{"compound": "zinc-blende SiGe", "space_group": "F-43m", "system": "Se on Si's site, an ordered alloy, charge +1, spin 1/2, about Td symmetry, nucleus: Ge with 4 Si at 2.40 Å, 3.78 Å from the atom with the most spin, mean of 12 alike", "method": "hybrid DFT (HSE06)", "remark": "the isotropic part lacks core polarization", "⁷³Ge A-tensor principal component with the smallest absolute value [MHz]": -6.50, "intermediate-magnitude principal value of the ⁷³Ge hyperfine tensor [MHz]": -6.79, "⁷³Ge principal hyperfine coupling constant (largest in magnitude) [MHz]": -7.53}
{"compound": "diamond-cubic Ge", "space_group": "Fd-3m", "system": "Pt on Ge's site, at the measured lattice, charge +1, spin 1/2, about C3v symmetry, nucleus: Ge with 4 Ge at 2.45 Å, 8.05 Å from the atom with the most spin, mean of 3 alike", "method": "hybrid DFT (HSE06)", "remark": "sensitive to the k-mesh; rough, as it's sensitive to the k-mesh; the isotropic part lacks core polarization", "⁷³Ge A-tensor principal component with the smallest absolute value [MHz]": -6.41, "intermediate-magnitude principal value of the ⁷³Ge hyperfine tensor [MHz]": -6.58, "⁷³Ge principal hyperfine coupling constant (largest in magnitude) [MHz]": -7.37}
{"compound": "rutile GeO2", "space_group": "P42/mnm", "system": "Ru on Ge's site, charge 0, spin 1, about D2h symmetry, nucleus: Ge with 6 O at 1.86 to 1.91 Å, 3.46 Å from the atom with the most spin, mean of 4 alike", "method": "hybrid DFT (HSE06)", "remark": "the isotropic part lacks core polarization", "⁷³Ge A-tensor principal component with the smallest absolute value [MHz]": -1.02, "intermediate-magnitude principal value of the ⁷³Ge hyperfine tensor [MHz]": -1.03, "⁷³Ge principal hyperfine coupling constant (largest in magnitude) [MHz]": -1.51}
{"compound": "monoclinic zirconia", "space_group": "P2₁/c, No. 14", "system": "zirconium-site germanium next to zirconium-site silicon, charge -1, spin 1/2, about C1 symmetry, nucleus: Ge with 3 O at 1.82 to 1.87 Å, part of the defect and with the most spin", "method": "hybrid DFT (HSE06)", "remark": "this charge is never the stable one; the isotropic part lacks core polarization", "⁷³Ge A-tensor principal component with the smallest absolute value [MHz]": -989, "intermediate-magnitude principal value of the ⁷³Ge hyperfine tensor [MHz]": -990, "⁷³Ge principal hyperfine coupling constant (largest in magnitude) [MHz]": -1037}